GeSiO4 (Cmmm, #65) / HSE06 / calculated E_gap: 5.1 eV
patronite VS4 (C2/c) / HSE06 / calculated E_gap: 1.6 eV; vs measured: band gap = 1.0 eV (approximate)